Within DFT (r2SCAN), a neutral Ga vacancy in CaPt4Ga2 [I4/mmm] (Ga-rich) is found to have a formation enthalpy of 2.1 eV. Within DFT (r2SCAN), a neutral O vacancy in PbPdO2 [Imma] (O-rich) is found to have a formation enthalpy of 2.9 eV. The neutral V_S defect in In3AsS2 [Immm] (sulfur-rich environment) was studied in DFT (r2SCAN), where its formation enthalpy equals 2.0 eV. The neutral V_Zn defect in ordered Mg0.75Zn0.25Se [Pmn2_1] (zinc-rich environment) was studied in DFT (r2SCAN), where its formation enthalpy equals 4.4 eV. The neutral V_O defect in perovskite PbRuO3 [Pnma] (oxygen-rich environment) was studied in DFT (r2SCAN), where its formation enthalpy equals 3.5 eV. Within DFT (r2SCAN), the neutral V_Ga defect in Sc4Ga2O [I4/mmm] (gallium-rich environment) is found to have a formation enthalpy of 2.9 eV. The neutral V_Cd defect in Cd2ZnSe3 [Imm2] (cadmium-rich environment) was studied in r²SCAN+rVV10, where its formation enthalpy equals 3.6 eV. The neutral V_Co defect in FeCoSi2 [P2_1] (cobalt-rich environment) was studied in DFT (r2SCAN), where its formation enthalpy equals 1.4 eV. The neutral V_Se defect in ordered Cd0.2Zn0.8Se [I-4] (selenium-rich environment) was studied in r²SCAN+rVV10, where its formation enthalpy equals 3.4 eV. A neutral Se vacancy in CdInPSe [R3m] (Se-rich) was studied in r²SCAN+rVV10, where its formation enthalpy equals 2.8 eV. Within DFT (r2SCAN), the neutral V_O defect in barium zincate [P3_121] (oxygen-rich environment) is found to have a formation enthalpy of 4.7 eV. Within DFT (r2SCAN), the neutral V_N defect in La3InN [Cmcm] (nitrogen-rich environment) is found to have a formation enthalpy of 3.3 eV.